single H atom trapped in an O vacancy in low-density amorphous InGaZnO₄ (5.24 g cm⁻³), 0 charge state, H–Zn bond lengths 1.64 Å and 1.78 Å, shortest H···O distance 2.50 Å by r2SCAN (remark: a learned potential made the glass) -> net Bader charge of H -0.44 e
molybdenum monophosphide (MoP) (space group #187), migration of the hydrogen interstitial, highest-energy TS for 3D migration, H coordination: 1 P + 2 Mo by r2SCAN -> H Bader charge -0.48 e, hydrogen atomic volume V from Bader partitioning 3.4 Å^3
an O vacancy holding one H in amorphous Ga-Zn oxide (Ga:Zn = 5:1), charge 0, with H bonded to Ga at 1.61 Å, Ga at 2.03 Å, and 2.61 Å from the nearest O by r2SCAN (remark: a learned potential made the glass) -> net Bader charge of H -0.47 e
an O vacancy holding one H in amorphous In-Ga-Zn oxide (In:Ga:Zn = 3:2:1), charge 0, with H bonded to Zn at 1.77 Å, In at 2.19 Å, and 2.54 Å from the nearest O by r2SCAN (remark: a learned potential made the glass) -> net Bader charge of H -0.42 e
copper (Cu) (space group #225), Hᵢ center, ground-state configuration, H adjacent to 6 Cu by r2SCAN -> H Bader charge -0.28 e, hydrogen atomic volume V from Bader partitioning 3.1 Å^3
rhodium monosilicide (RhSi) (space group #62), hydrogen trapped by the silicon vacancy, H coordinated by 3 Rh by r2SCAN -> H Bader charge -0.18 e, hydrogen atomic volume V from Bader partitioning 4.5 Å^3
an O vacancy holding one H in amorphous Ga-Zn oxide (Ga:Zn = 1:5), charge 0, with H bonded to Zn at 1.74 Å, Zn at 1.80 Å, Ga at 2.15 Å, and 2.55 Å from the nearest O by r2SCAN (remark: a learned potential made the glass) -> net Bader charge of H -0.45 e
Ti2N (space group P42/mnm), H migration by the interstitial mechanism, at the highest saddle for diffusion along [001], H next to 6 Ti by r2SCAN -> H Bader charge -0.76 e, hydrogen atomic volume V from Bader partitioning 6.2 Å^3
an O vacancy holding one H in amorphous Sn-Zn oxide (Sn:Zn = 1:2), charge 0, with H bonded to Sn at 1.83 Å, and 2.58 Å from the nearest O by r2SCAN (remark: a learned potential made the glass) -> net Bader charge of H -0.48 e
interstitial H in amorphous In-Zn oxide (In:Zn = 1:1), charge 0, with H bonded to Zn at 1.70 Å, In at 2.07 Å, In at 2.43 Å, and 2.40 Å from the nearest O by r2SCAN (remark: a learned potential made the glass) -> net Bader charge of H -0.26 e
interstitial H in a non-crystalline In-Ga-Zn mixed oxide (In:Ga:Zn = 2:1:1 by moles of metal), defect charge 0, H lying 2.21 Å from the closest O and bound to Zn at 1.80 and 1.90 Å and to In at 2.02 Å by r2SCAN (remark: a learned potential made the glass) -> net Bader charge of H -0.22 e
Al (space group Fm-3m), interstitial H, another low site, H next to 6 Al, 1.99 Å from the nearest ideal Al site by r2SCAN -> H Bader charge -1.45 e, hydrogen atomic volume V from Bader partitioning 8.6 Å^3